{"compound": "rhombohedral Ca1 O3 P1", "space_group": "R-3", "method": "SevenNet-l3i5+D3(BJ) (machine-learned potential)", "volume [Å³ per atom]": 10.2}
{"compound": "V2Se5", "space_group": "P21/m", "method": "r2SCAN+D3(BJ)", "magnetic moment [μB per atom]": 0.19}
{"compound": "SrAs2Se3S", "space_group": "P1", "system": "P1 order with 41% unlike pairs", "method": "HSE06", "energy relative to the P1 order with 54% unlike pairs [meV/atom]": 6.329}
{"compound": "triclinic Hf1 O8 Zr3", "space_group": "P1", "system": "-0.75% (001) biaxial strain", "method": "PBEsol", "computed smallest direct gap [eV]": 4.052}
{"compound": "Tl2TeS4", "space_group": "C2/m", "method": "PET-OMat-S+D3(BJ) (machine-learned potential)", "lowest optical phonon at the zone centre (negative if imaginary) [cm⁻¹]": -27.85}
{"compound": "Nb2MoRu", "space_group": "P4/mmm", "method": "PET-OMat-S (machine-learned potential)", "bulk modulus [GPa]": 220}
{"compound": "SrZn2O3", "space_group": "Immm", "method": "HLE16", "computed smallest direct gap [eV]": 3.400}
{"compound": "cubic Pd3 Sn7", "space_group": "Im-3m", "method": "PET-OMat-S (machine-learned potential)", "volume [Å³ per atom]": 23.3}
{"compound": "trigonal Ag2 As1 Ca1 P1 Sr1", "space_group": "P-3m1", "system": "-1.5% (0001) biaxial strain", "method": "HSE06", "lattice constant a [Å]": 4.380, "lattice constant c [Å]": 16.28, "density [g/cm³]": 5.517, "mean distance to the nearest neighbour [Å]": 2.759, "shortest distance from Sr to its first shell of neighbours [Å]": 3.275, "longest distance from Sr to its first shell of neighbours [Å]": 3.360}
{"compound": "Pb2SnS2Te", "space_group": "P-3m1", "method": "r2SCAN", "volume [Å³ per atom]": 28.4}
{"compound": "trigonal Ba1 Sn2 Te3", "space_group": "P-3m1", "method": "B1WC", "computed smallest direct gap [eV]": 1.192}
{"compound": "CdBiAsO5", "space_group": "P-1", "system": "-3% biaxial strain in the (001) plane", "method": "r2SCAN", "lattice constant a [Å]": 5.328, "lattice constant b [Å]": 6.782, "lattice constant c [Å]": 7.104, "density [g/cm³]": 7.066, "mean distance to the nearest neighbour [Å]": 1.875, "shortest distance from O to its first shell of neighbours [Å]": 1.693}